Calculated properties

According to r2SCAN, monoclinic Ca3AlP3 in P21/c has an electron effective mass along [101] of 0.40 m_e, a b-axis electron effective mass of 0.72 m_e and an electron effective mass along a direction 19° from [10−1] of 1.4 m_e. According to r²SCAN+rVV10, triclinic Nd(NO3)3·6H2O in P-1 has an electron effective mass me* at 8° from a of 13 m_e, an effective mass of electrons (11° from the normal to the a–c plane) of 34 m_e and an electron effective mass at 8° from the c axis of 41 m_e. According to r²SCAN+rVV10, monoclinic HgTcF6 in C2/m has an electron effective mass along [10−1] of 0.54 m_e, an electron effective mass along a direction 6° from [101] of 0.93 m_e and a b-axis electron effective mass of 1.3 m_e. At the r²SCAN+U level, CsMnZrF7 in Cmcm shows a b-axis electron effective mass of 9.9 m_e, an electron effective mass along c of 16 m_e and an electron mass parallel to the a-axis of 24 m_e. According to r²SCAN+rVV10, Tl3I2Br in Immm has an electron mass parallel to the a-axis of 0.32 m_e, an electron effective mass along c of 0.33 m_e and a b-axis electron effective mass of 0.35 m_e. According to r2SCAN, rhombohedral Rb6PuO6 in R-3 has an ab-plane effective electron mass of 33 m_e. At the r²SCAN+U level, monoclinic Na3CrO4 in P21 shows a b-axis electron effective mass of 9.3 m_e, an electron effective mass along a direction 20° from [10−1] of 30 m_e and an electron effective mass at 20° from the normal to the bc plane of 41 m_e. According to r²SCAN+rVV10, tetragonal CsLiMgS2 in I-4m2 has an ab-plane effective electron mass of 0.50 m_e and an electron effective mass along c of 0.40 m_e. At the r²SCAN+rVV10 level, Fr2PdAs2 in Cmcm shows an electron mass parallel to the a-axis of 0.55 m_e, an electron effective mass along c of 0.84 m_e and a b-axis electron effective mass of 1.1 m_e. At the r²SCAN+rVV10 level, orthorhombic BaDy2S4 in Pnma shows a b-axis electron effective mass of 0.30 m_e, an electron effective mass along c of 0.62 m_e and an electron mass parallel to the a-axis of 1.0 m_e. At the r²SCAN+rVV10 level, monoclinic Ba2GaBiO in P21/m shows a b-axis electron effective mass of 0.11 m_e, an electron effective mass along a direction 9° from [10−1] of 0.19 m_e and an electron effective mass along a direction 12° from [101] of 0.89 m_e. According to r²SCAN+rVV10, C4H16Cl4N2O2Pd in P21/c has an electron effective mass at 6° from c* of 23 m_e. At the r²SCAN+rVV10 level, tetragonal InAlSb2 in P-4m2 shows an ab-plane effective electron mass of 0.15 m_e and an electron effective mass along c of 0.15 m_e. At the r2SCAN level, monoclinic RbTaO3 in C2/m shows an electron effective mass me* at 2° from a of 2.8 m_e, a b-axis electron effective mass of 5.0 m_e and an electron effective mass at 2° from c* of 26 m_e. At the r²SCAN+rVV10 level, tetragonal SnTe2 (tin ditelluride) in I-42d shows an ab-plane effective electron mass of 0.36 m_e and an electron effective mass along c of 0.56 m_e. At the r2SCAN level, tetragonal LiOsWO6 in P42nm shows an ab-plane effective electron mass of 1.5 m_e.